Computed values

Crystal  Space group  Method  Magnetization M [μB/atom]
SrScPt  P4/nmm, no. 129  r²SCAN+rVV10  0.00
AgIn₃P₂Te₂  P-4m2, no. 115  r²SCAN+rVV10  0.00